## BF3 adsorption complex on an amorphous SiO2 surface carrying Si-CH3 groups (4.1 groups/nm²), coverage 0.69 per nm², reacted: split into BCH3F2 (with CH3 from the surface, unbound) and F (on Si), 1 B-F bond opened
HSE06-D3//r2SCAN+rVV10 results
remark: not checked against measurements; one small patch, and a learned potential made the glass; other products may be lower
reactive adsorption energy from the gas (negative if exothermic): -0.75 eV

## MeSH adsorbed on bare Si(100), with buckled dimers (p(2×2)), coverage 0.85 per nm², reacted: split into CH3S (on Si) and H (on Si), 1 S-H bond opened
r2SCAN+rVV10 results
remark: this method missed its lab check; other products may be lower
reactive adsorption energy from the gas (negative if exothermic): -2.79 eV

## H2O on the bare surface of amorphous HfO2, coverage 0.84 per nm², reacted: split into OH (on Hf) and H (on O), 1 O-H bond opened
ωB97M-V//r2SCAN+rVV10 results
remark: not checked against measurements; one small patch, and a learned potential made the glass; other products may be lower
reactive adsorption energy from the gas (negative if exothermic): -1.86 eV

## HCl on Ir(111) precovered with 0.25 ML O in fcc sites, (2×2) cell, coverage 0.98 per nm², reacted: split into Cl (on Ir) and H (on Ir), 1 Cl-H bond opened
r2SCAN+rVV10 results
remark: not checked against measurements; other products may be lower
reactive adsorption energy from the gas (negative if exothermic): -1.39 eV